{"formula": "Si2Sn", "sg": "I-4m2", "case": "(001) biaxial strain, ε = -0.75%", "xc": "LDA", "E(ε) − E(0) [meV per atom]": 1.129, "average in-plane stress (σxx + σyy)/2 (tensile > 0) [GPa]": -1.027}
{"formula": "InMg2O6V", "sg": "Cc", "case": "+3% biaxial strain in (001), no Poisson relaxation", "xc": "PBE", "E(ε) − E(0) [meV per atom]": 15.03, "average in-plane stress (σxx + σyy)/2 (tensile > 0) [GPa]": 6.418}
{"formula": "AsNbP", "sg": "Cm", "case": "uniaxially strained by -2.25% along [010], zero transverse strain", "xc": "SevenNet-0 (machine-learned potential)", "E(ε) − E(0) [meV per atom]": 3.482, "longitudinal stress in uniaxial tension (+) or compression (−) [GPa]": -2.840}
{"formula": "MoN2Ti3", "sg": "Imm2", "case": "-3% biaxial strain in (001), no Poisson relaxation", "xc": "PET-OMAD-S (machine-learned potential)", "E(ε) − E(0) [meV per atom]": 39.41, "average in-plane stress (σxx + σyy)/2 (tensile > 0) [GPa]": -18.95}
{"formula": "Sn5Se2Te3", "sg": "R-3m", "case": "+2.4% uniaxial strain along [0001], other dimensions held", "xc": "r2SCAN", "E(ε) − E(0) [meV per atom]": 3.561, "longitudinal stress in uniaxial tension (+) or compression (−) [GPa]": 1.578}
{"formula": "AlN4ScY2", "sg": "R3m", "case": "under +4.5% shear between [1-100] and [11-20]", "xc": "PET-MAD-S 1.6 (machine-learned potential)", "E(ε) − E(0) [meV per atom]": 7.185, "shear stress [GPa]": 4.283}
{"formula": "rhombohedral KNbO3", "case": "under uniaxial strain of +2% in the [0001] direction", "xc": "LDA", "E(ε) − E(0) [meV per atom]": 3.228, "longitudinal stress in uniaxial tension (+) or compression (−) [GPa]": 4.159}
{"formula": "BaF4Sn", "sg": "P4/nmm", "case": "under uniaxial strain of +2% in the [110] direction", "xc": "PBE+D3(BJ)", "E(ε) − E(0) [meV per atom]": 0.810, "longitudinal stress in uniaxial tension (+) or compression (−) [GPa]": 0.738}
{"formula": "ClNSr2", "sg": "R-3m", "case": "+2% biaxial strain in (0001), no Poisson relaxation", "xc": "PBEsol", "E(ε) − E(0) [meV per atom]": 6.944, "average in-plane stress (σxx + σyy)/2 (tensile > 0) [GPa]": 2.472}
{"formula": "demicheleite-(Cl) (BiClS)", "sg": "Pnma", "case": "under uniaxial strain of +3% in the [001] direction", "xc": "optB88-vdW", "E(ε) − E(0) [meV per atom]": 0.686, "longitudinal stress in uniaxial tension (+) or compression (−) [GPa]": 0.252}
{"formula": "TaTi", "sg": "Cmmm", "case": "under uniaxial strain of +2.4% in the [100] direction", "xc": "EAM (force field)", "E(ε) − E(0) [meV per atom]": 2.239, "longitudinal stress in uniaxial tension (+) or compression (−) [GPa]": 1.732}
{"formula": "TaNbC2", "sg": "R-3m", "case": "+3% uniaxial strain along [11-20]", "xc": "PET-OMat-S (machine-learned potential)", "E(ε) − E(0) [meV per atom]": 11.86, "longitudinal stress in uniaxial tension (+) or compression (−) [GPa]": 11.21}
{"formula": "L12 Au3Pd", "sg": "Pm-3m", "case": "under uniaxial strain of +1.5% in the [001] direction", "xc": "PBEsol", "E(ε) − E(0) [meV per atom]": 0.719, "longitudinal stress in uniaxial tension (+) or compression (−) [GPa]": 0.854}
{"formula": "HfO4Ti", "sg": "I-4m2", "case": "under +2.25% shear between [110] and [001]", "xc": "MACE-MPA-0+D3(BJ) (machine-learned potential)", "remark": "doubtful: the cells may differ in a second way, such as a distortion that only some of them made, so their differences needn't come from the stated change", "E(ε) − E(0) [meV per atom]": 0.499, "shear stress [GPa]": 1.413}
{"formula": "AsGaInP", "sg": "R3m", "case": "(0001) biaxial strain, ε = +1%", "xc": "PBE", "E(ε) − E(0) [meV per atom]": 1.924, "average in-plane stress (σxx + σyy)/2 (tensile > 0) [GPa]": 1.274}
{"formula": "AlGaNP", "sg": "P3m1", "case": "(0001) biaxial strain, ε = -2%", "xc": "r2SCAN", "E(ε) − E(0) [meV per atom]": 11.20, "average in-plane stress (σxx + σyy)/2 (tensile > 0) [GPa]": -6.055}